According to r2SCAN with semicore states, an O atom (bonded to 3 In and 1 Zn at 1.97 to 2.23 Å) in amorphous InZnO_x (In/Zn = 2/1) (non-defective cell, melt-quench realization 3) (remark: such values missed their lab check; a learned potential made the glass; the sign means little, as η is near 1) has a ¹⁷O NMR quadrupolar coupling parameter C_Q of 2.23 MHz.